Computed values

| compound | space group | case | method | remark | result |
|---|---|---|---|---|---|
| TaWMo4Al2 | R-3m, #166 | zirconium atom occupying a tantalum lattice site, site fraction 1/4 | MS-PBEl | - | D(E) averaged from about 0.4 eV below to about 0.4 eV above EF 0.954 states/eV per atom |
| Pd2BiTe3 | P-3m1, #164 | - | DFT (LDA) | - | D(E) averaged from about 0.4 eV below to about 0.4 eV above EF 0.497 states/eV per atom |
| V6IrNi | Pm-3, #200 | cobalt atom occupying an iridium lattice site, site fraction 1/4 | DFT (r2SCAN) | - | D(E) averaged from about 0.4 eV below to about 0.4 eV above EF 1.004 states/eV per atom |
| IrRh6Co7 | P3m1, #156 | - | DFT-PBEsol | - | D(E) averaged from about 0.4 eV below to about 0.4 eV above EF 1.257 states/eV per atom; spin polarisation near the Fermi level -5.35 %; GH 127.2 GPa; Young's modulus (Voigt–Reuss–Hill average) 328.2 GPa; C11 468.9 GPa; C12 178.4 GPa |
| Ti4RuAlN2 | P-6m2, #187 | antimony atom occupying a ruthenium lattice site, site fraction 1/4 | hybrid DFT (HSE06) | - | D(E) averaged from about 0.4 eV below to about 0.4 eV above EF 0.357 states/eV per atom |
| Ti2CoIr3 | Pmn21, #31 | - | hybrid DFT (HSE06) | doubtful: it relaxed to a cell whose proportions differ from the given one's by over 8% | D(E) averaged from about 0.4 eV below to about 0.4 eV above EF 0.382 states/eV per atom |
| Ag7Al | Fm-3m, #225 | neutral native aluminum interstitial, 32-atom supercell | hybrid DFT (HSE06) | - | D(E) averaged from about 0.4 eV below to about 0.4 eV above EF 0.243 states/eV per atom |
| BaAg2Al2 | P4/nmm, #129 | - | HISS | - | D(E) averaged from about 0.4 eV below to about 0.4 eV above EF 0.504 states/eV per atom |
| Cu2SnTe3 | Imm2, #44 | - | vdW-DF2 | - | D(E) averaged from about 0.4 eV below to about 0.4 eV above EF 0.245 states/eV per atom |
| WMo6 | I4/mmm, #139 | - | r2SCAN-L | - | D(E) averaged from about 0.4 eV below to about 0.4 eV above EF 0.630 states/eV per atom |
| Pt9In2Bi | P4/mmm, #123 | neutral missing platinum atom (site 2 of 4), 24-atom supercell | hybrid DFT (HSE06) | - | D(E) averaged from about 0.4 eV below to about 0.4 eV above EF 0.340 states/eV per atom |
| YNi3Cu2 | P6/mmm, #191 | cobalt atom occupying a nickel lattice site, site fraction 1/18 | DFT (LDA) | - | D(E) averaged from about 0.4 eV below to about 0.4 eV above EF 0.800 states/eV per atom; spin polarisation near the Fermi level -5.06 %; net μ_spin per cell 0.848 Bohr magnetons; highest spin moment of any atom 0.598 Bohr magnetons |
| Hf4Ti3C2N5 | R3m | - | DFT (LDA) | - | D(E) averaged from about 0.4 eV below to about 0.4 eV above EF 0.309 states/eV per atom |
| CeAgCd2 | Fm-3m, #225 | neutral missing cerium atom, 32-atom supercell | DFT (r2SCAN) | - | D(E) averaged from about 0.4 eV below to about 0.4 eV above EF 0.875 states/eV per atom; spin polarisation near the Fermi level 31.12 %; net μ_spin per cell 7.36 Bohr magnetons; highest spin moment of any atom 1.000 Bohr magnetons |
| Mg5HfAu6 | P-1 | neutral Hf-on-Mg antisite (site 1 of 3), 24-atom cell | LDA+SOC | - | D(E) averaged from about 0.4 eV below to about 0.4 eV above EF 0.426 states/eV per atom |
| ZrTaW14 | Cmmm | neutral W vacancy (site 2 of 6), 32-atom cell | DFT (r2SCAN) | - | D(E) averaged from about 0.4 eV below to about 0.4 eV above EF 0.502 states/eV per atom |
| Ta3In | P4/mmm, #123 | - | DFT-PBEsol | - | D(E) averaged from about 0.4 eV below to about 0.4 eV above EF 0.575 states/eV per atom |
| MnFe5Co6 | C2/m, #12 | platinum atom occupying a cobalt lattice site (next to 6 Fe and 2 Mn), site fraction 1/12 | HSEsol | - | D(E) averaged from about 0.4 eV below to about 0.4 eV above EF 0.141 states/eV per atom; spin polarisation near the Fermi level 68.97 %; net μ_spin per cell 58.89 Bohr magnetons; highest spin moment of any atom 3.696 Bohr magnetons |
| ThCr2Si2-type BaRu2As2 | I4/mmm, #139 | zinc atom occupying an arsenic lattice site, doped with 25% zinc | MS2 | - | D(E) averaged from about 0.4 eV below to about 0.4 eV above EF 0.535 states/eV per atom |
| Sc3ZrSb2 | P-4m2, #115 | neutral native zirconium interstitial, 24-atom supercell | vdW-DF3-opt2 | doubtful: a label or description may not fit the structure that was computed | D(E) averaged from about 0.4 eV below to about 0.4 eV above EF 0.938 states/eV per atom |
| AgCu4Al3 | Pmma | Au substituting for Ag, 1 in 4 | BEEF-vdW | - | D(E) averaged from about 0.4 eV below to about 0.4 eV above EF 0.236 states/eV per atom |
| Sr2Ag3Zn | Fmmm, #69 | barium atom occupying a strontium lattice site (next to 8 Ag and 4 Zn), site fraction 1/12 | BEEF-vdW | - | D(E) averaged from about 0.4 eV below to about 0.4 eV above EF 0.521 states/eV per atom |
| RuCu3Zn4 | P4/mmm, #123 | neutral copper antisite on the ruthenium site, 32-atom supercell | SOGGA | - | D(E) averaged from about 0.4 eV below to about 0.4 eV above EF 0.369 states/eV per atom |
| silver | - | substitutional lead dopant, site fraction 1/27 | SOGGA | doubtful | D(E) averaged from about 0.4 eV below to about 0.4 eV above EF 0.281 states/eV per atom |